- Na2TlInSe4 in I-4, #82: HSE06 calculated least direct gap 1.85 eV, calculated band gap with spin-orbit coupling 1.79 eV, calculated least direct gap with spin-orbit coupling 1.79 eV
- Mn3Pt4Al in I4/mmm, #139: r2SCAN elastic constant (C11) 271 GPa, elastic constant (C12) 138 GPa, elastic constant (C13) 145 GPa, elastic constant (C33) 272 GPa, elastic constant (C44) 104 GPa, elastic constant (C66) 116 GPa
- Pd7InGe2 in I4/mmm, #139: r2SCAN mean Bader basin volume (Pd) 17.3 Å³, mean Bader basin volume (In) 15.0 Å³, mean Bader basin volume (Ge) 12.8 Å³
- RbCdGaF6 in Imma: r2SCAN electron density of states mass 0.57 m_e, effective density of conduction states at 300 K 1.1e+19 per cm³, distance to the next conduction band 2.95 eV, hole mass 3.9 m_e, hole density of states mass 10 m_e, effective density of valence states at 300 K 8.4e+20 per cm³